Calculated properties

HSE predicts that Pd3Ti5 (110) in P4/mmm (10.2 Å thin film) has a DOS within ~0.2 eV of EF of 0.484 states/eV per atom.

MACE-MPA-0 (machine-learned potential) predicts that In2TeSe in R-3m has a GH of 15.58 GPa, a Hill-averaged Young's modulus of 41.04 GPa, an elastic stiffness c11 of 59.04 GPa, an elastic stiffness c12 of 27.23 GPa, an elastic stiffness c13 of 28.43 GPa and an elastic stiffness c33 of 50.78 GPa.

HSE gives Rh3Mn2Mg (110) in P4/mmm (8.5 Å thin film) an E_vac − EF of 4.3 eV.

TM predicts that ZnSnCdO3 (010) in P21/m (8.8 Å thin film) (remark: doubtful: it includes the strain energy of another functional's geometry) has a surface energy σ of 0.7 J/m2.

HSE gives TaZrScO6 (100) in P42nm (7.2 Å thin film) a VBM depth below vacuum of 8.7 eV.

r2SCAN+SOC predicts that Pt4BaB4 in I4/m has a theoretical bandgap energy of 0.0 eV.

LDA gives a neutral Cu-on-V antisite in VCu5Al2 in Pmmm (32-atom cell) a DOS within ~0.4 eV of EF of 0.424 states/eV per atom, a spin polarization ratio near the Fermi energy of 4.53 % and a highest spin magnetic moment among all atomic sites of 1.364 μ_B.

GGA-PBEsol gives the (010) surface of HfNb11 in Cmmm (13.9 Å film) a surface energy σ of 2.3 J/m2.

BEEF-vdW gives Ni3Ti2 (001) in Cmcm (8.5 Å thin film) a DOS within ~0.2 eV of EF of 0.862 states/eV per atom.

PBEsol+SOC predicts that AlNiGd in P-62m has a theoretical bandgap energy of 0.0 eV.

HISS predicts that RbAuSe in Cmcm has a theoretical smallest direct gap of 3.188 eV.

LDA gives AlIn2Sb3 (010) in Cmc21 (9.1 Å thin film) (remark: doubtful) a DOS within ~0.2 eV of EF of 0.418 states/eV per atom.

r²SCAN predicts that the (100) surface of tetragonal Na3SbS4 in P-421c (10.6 Å film) has a conduction band minimum below the vacuum level of 3.9 eV.

HSE06+D3(BJ) gives VNb3Te8 in R-3m (remark: not the ground state) a net magnetic moment μ of 0.2 μB/atom.

TM gives the point defect Cu_Rh in Rh3ZrB in Pm-3m (substituted fraction x = 1/24) (remark: doubtful: it includes the strain energy of another functional's geometry) a ΔE_sub of 2.1 eV.

r²SCAN gives GaEuGe in P63/mmc a DOS within ~0.4 eV of EF of 1.700 states/eV per atom, a spin polarization ratio near the Fermi energy of 85.11 % and a highest spin magnetic moment among all atomic sites of 6.877 μ_B.